Computed values

Fe5Sn2B [I4/mcm, No. 140] was studied in r²SCAN, for the best-conducting or the mean polarisation (remark: above a zero of ε1 at 3.65 eV that is too damped to count), where its ħω_p of the lowest plasmon (most conductive polarisation or polarisation average) equals 17.33 eV.
Y3Au7Si4 [C2/m] was studied in r²SCAN, for the best-conducting or the mean polarisation (remark: above a zero of ε1 at 1.04 eV that is too damped to count), where its ħω_p of the lowest plasmon (most conductive polarisation or polarisation average) equals 14.00 eV.
Ta2B [I4/mcm] was studied in r²SCAN, for the best-conducting or the mean polarisation (remark: above a zero of ε1 at 2.12 eV that is too damped to count), where its ħω_p of the lowest plasmon (most conductive polarisation or polarisation average) equals 22.53 eV.
Within r²SCAN, for the best-conducting or the mean polarisation, Fe6Ga2C [P4/mmm] (remark: above a zero of ε1 at 0.39 eV that is too damped to count) is found to have a ħω_p of the lowest plasmon (most conductive polarisation or polarisation average) of 18.01 eV.
V4C3 [Cmmm, No. 65] was studied in r²SCAN, for the best-conducting or the mean polarisation (remark: above a zero of ε1 at 1.26 eV that is too damped to count), where its ħω_p of the lowest plasmon (most conductive polarisation or polarisation average) equals 12.99 eV.
ErNi2P2 [I4/mmm, No. 139] was studied in r²SCAN+rVV10, for the best-conducting or the mean polarisation (remark: above a zero of ε1 at 0.62 eV that is too damped to count), where its ħω_p of the lowest plasmon (most conductive polarisation or polarisation average) equals 19.04 eV.
Within r²SCAN, for the best-conducting or the mean polarisation, Ba2Tl3Sn [P3m1, No. 156] (remark: above a zero of ε1 at 0.45 eV that is too damped to count) is found to have a ħω_p of the lowest plasmon (most conductive polarisation or polarisation average) of 9.36 eV.
Hf2Zr3N4 [P-3m1, No. 164] was studied in r²SCAN, for the best-conducting or the mean polarisation (remark: above a zero of ε1 at 3.23 eV that is too damped to count), where its ħω_p of the lowest plasmon (most conductive polarisation or polarisation average) equals 16.28 eV.
La2Rh2Sn [P4/mbm, No. 127] was studied in r²SCAN, for the best-conducting or the mean polarisation (remark: above a zero of ε1 at 0.77 eV that is too damped to count), where its ħω_p of the lowest plasmon (most conductive polarisation or polarisation average) equals 12.70 eV.
La3Ni2Ga3 [C2/m, No. 12] was studied in r²SCAN, for the best-conducting or the mean polarisation (remark: above a zero of ε1 at 0.37 eV that is too damped to count), where its ħω_p of the lowest plasmon (most conductive polarisation or polarisation average) equals 12.68 eV.
Within r²SCAN, for the best-conducting or the mean polarisation, La4Sn2O [I4/mmm, No. 139] (remark: above a zero of ε1 at 0.47 eV that is too damped to count) is found to have a ħω_p of the lowest plasmon (most conductive polarisation or polarisation average) of 8.61 eV.
Within r²SCAN, for the best-conducting or the mean polarisation, Zr2Cd [I4/mmm, No. 139] (remark: above a zero of ε1 at 1.16 eV that is too damped to count) is found to have a ħω_p of the lowest plasmon (most conductive polarisation or polarisation average) of 13.39 eV.
Zr2Pd2Au [Cmcm] was studied in r²SCAN, for the best-conducting or the mean polarisation (remark: above a zero of ε1 at 1.56 eV that is too damped to count), where its ħω_p of the lowest plasmon (most conductive polarisation or polarisation average) equals 11.86 eV.
SrCu2As2 [I4/mmm, No. 139] was studied in r²SCAN+rVV10, for the best-conducting or the mean polarisation (remark: above a zero of ε1 at 1.15 eV that is too damped to count), where its ħω_p of the lowest plasmon (most conductive polarisation or polarisation average) equals 14.72 eV.
Within r²SCAN+rVV10, for the best-conducting or the mean polarisation, CaY3Se4 [I4/mmm, No. 139] is found to have a ħω_p of the lowest plasmon (most conductive polarisation or polarisation average) of 2.34 eV.
Cu7Ge3 [C2/m, No. 12] was studied in r²SCAN, for the best-conducting or the mean polarisation, where its ħω_p of the lowest plasmon (most conductive polarisation or polarisation average) equals 17.13 eV.
Within r²SCAN+rVV10, for the best-conducting or the mean polarisation, ScTi2Co3 [P4/mmm] (remark: above a zero of ε1 at 1.03 eV that is too damped to count) is found to have a ħω_p of the lowest plasmon (most conductive polarisation or polarisation average) of 15.21 eV.
Sc2ZrCd [P4/mmm] was studied in r²SCAN, for the best-conducting or the mean polarisation (remark: above a zero of ε1 at 2.98 eV that is too damped to count), where its ħω_p of the lowest plasmon (most conductive polarisation or polarisation average) equals 13.47 eV.
CoNiSi [Pnma, No. 62] was studied in r²SCAN, for the best-conducting or the mean polarisation (remark: above a zero of ε1 at 0.62 eV that is too damped to count), where its ħω_p of the lowest plasmon (most conductive polarisation or polarisation average) equals 21.69 eV.
Within r²SCAN, for the best-conducting or the mean polarisation, ScNiGa3 [Pnma, No. 62] (remark: above a zero of ε1 at 1.39 eV that is too damped to count) is found to have a ħω_p of the lowest plasmon (most conductive polarisation or polarisation average) of 14.83 eV.
Hf4NiBi2 [I4/mcm] was studied in r²SCAN, for the best-conducting or the mean polarisation (remark: above a zero of ε1 at 0.34 eV that is too damped to count), where its ħω_p of the lowest plasmon (most conductive polarisation or polarisation average) equals 16.77 eV.
MnCo5Ga6 [Immm, No. 71] was studied in r²SCAN, for the best-conducting or the mean polarisation (remark: above a zero of ε1 at 0.86 eV that is too damped to count), where its ħω_p of the lowest plasmon (most conductive polarisation or polarisation average) equals 18.31 eV.
Within r²SCAN, for the best-conducting or the mean polarisation, Hf2NbMn3 [P2_1/m, No. 11] (wavelength: 633, thickness: 10) (remark: above a zero of ε1 at 0.87 eV that is too damped to count) is found to have a ħω_p of the lowest plasmon (most conductive polarisation or polarisation average) of 19.65 eV.
Within r²SCAN, for the best-conducting or the mean polarisation, Nb5W4 [I4/mmm, No. 139] (remark: above a zero of ε1 at 2.45 eV that is too damped to count) is found to have a ħω_p of the lowest plasmon (most conductive polarisation or polarisation average) of 14.38 eV.
HfTi3C4 [Pm-3m, No. 221] was studied in r²SCAN, for the best-conducting or the mean polarisation (remark: above a zero of ε1 at 0.89 eV that is too damped to count), where its ħω_p of the lowest plasmon (most conductive polarisation or polarisation average) equals 11.37 eV.
DyFe4Si2 [Pnnm, No. 58] was studied in r²SCAN, for the best-conducting or the mean polarisation (remark: above a zero of ε1 at 3.10 eV that is too damped to count), where its ħω_p of the lowest plasmon (most conductive polarisation or polarisation average) equals 17.82 eV.
SmIrSb [Pnma, No. 62] was studied in r²SCAN, for the best-conducting or the mean polarisation (remark: above a zero of ε1 at 1.55 eV that is too damped to count), where its ħω_p of the lowest plasmon (most conductive polarisation or polarisation average) equals 16.55 eV.
Within r²SCAN+rVV10, for the best-conducting or the mean polarisation, Dy3Ni6Ga2 [Im-3m, No. 229] (remark: above a zero of ε1 at 0.30 eV that is too damped to count) is found to have a ħω_p of the lowest plasmon (most conductive polarisation or polarisation average) of 14.69 eV.
Ba3Pd2Au3 [Cmcm, No. 63] was studied in r²SCAN, for the best-conducting or the mean polarisation (remark: above a zero of ε1 at 1.58 eV that is too damped to count), where its ħω_p of the lowest plasmon (most conductive polarisation or polarisation average) equals 8.07 eV.
Within r²SCAN, for the best-conducting or the mean polarisation, Sb4AsTe7 [P-3m1] (remark: above a zero of ε1 at 0.23 eV that is too damped to count) is found to have a ħω_p of the lowest plasmon (most conductive polarisation or polarisation average) of 16.68 eV.
Sc4Zn [C2/m] (wavelength: 633, thickness: 10) was studied in r²SCAN, for the best-conducting or the mean polarisation (remark: above a zero of ε1 at 0.13 eV that is too damped to count), where its ħω_p of the lowest plasmon (most conductive polarisation or polarisation average) equals 13.17 eV.
Cu8Ge [I4/mmm, No. 139] was studied in r²SCAN, for the best-conducting or the mean polarisation, where its ħω_p of the lowest plasmon (most conductive polarisation or polarisation average) equals 12.36 eV.